[PBEsol+DMFT] monoclinic Hf₂Ti₂C₃ (C2/m): largest screened d-shell local moment in the paramagnetic phase = 0.078 μB, max. instantaneous d moment = 1.514 μB, quasiparticle mass renormalisation = 1.072
[PBEsol+DMFT] orthorhombic Cr₄C₃O (Cmmm): largest screened d-shell local moment in the paramagnetic phase = 2.338 μB, max. instantaneous d moment = 2.813 μB